First-principles data

Q: What does r2SCAN+rVV10 give for Zn2PtO4 (Imma)?
A: The heat of formation is -1.3 eV atom⁻¹.

Task: estimate the r2SCAN result for K2Ag5In4 (Fmmm).
Answer: heat of formation -0.1 eV atom⁻¹

Task: estimate the r2SCAN result for PbZn2SiN4 (Pmn21).
Answer: heat of formation -0.3 eV atom⁻¹

Q: What does HSE06+D3 give for ordered Mg0.5Cd0.5SnP2 (I-4)?
A: The heat of formation is -0.3 eV atom⁻¹.